Computed values

Within r2SCAN+rVV10, a slab model of the orthorhombic Pca21 Hf0.5Zr0.5O2 (101) surface (free-standing, 4 cation layers) (adsorbate-free, polar along c, Hf and Zr ordered in alternate layers) (remark: not checked against measurements) is found to have an average bond length d_avg of O coordinated to 2 metal atoms at the surface with positive polarization charge of 1.99 Å, a mean QTAIM charge of O with 2 nearest-neighbour cations at the polarisation's positive face of -1.25 e, an average bond length d_avg of O coordinated to 3 metal atoms at the surface with positive polarization charge of 2.14 Å and a mean QTAIM charge of O with 3 nearest-neighbour cations at the polarisation's positive face of -1.32 e.
Within r2SCAN+rVV10, an unsupported (010) nanosheet comprising 6 cationic layers of antipolar Pbca-ZrO2 (Miller indices referred to a 10.1 × 5.3 × 5.1 Å cell, under -3% biaxial strain, clean surfaces) (remark: not checked against measurements) is found to have a mean cation–O bond length for 2-coordinate O at the surface of 2.00 Å, an average Bader charge on surface O atoms bonded to 2 cations of -1.27 e, a mean cation–O bond length for 3-coordinate O at the surface of 2.05 Å, an average Bader charge on surface O atoms bonded to 3 cations of -1.30 e, a mean cation–O bond length for 4-coordinate O at the surface of 2.21 Å and an average Bader charge on surface O atoms bonded to 4 cations of -1.34 e.
a free-standing (110) film of 10 cation layers cut from polar orthorhombic (Pca21) HfO2 (polar axis c, bare) was studied in r2SCAN+rVV10 (remark: not checked against measurements), where its mean cation–O bond length for 2-coordinate O at the surface equals 2.00 Å, its average Bader charge on surface O atoms bonded to 2 cations equals -1.26 e, its mean cation–O bond length for 3-coordinate O at the surface equals 2.10 Å and its average Bader charge on surface O atoms bonded to 3 cations equals -1.31 e.